Ta-Cu compound TaCu3 (space group P-6m2) | HSE06 | elastic Debye temperature θ_D 267.1 K
Rb2Sb2OSe3 (space group P1) | PBEsol | elastic Debye temperature θ_D 120.0 K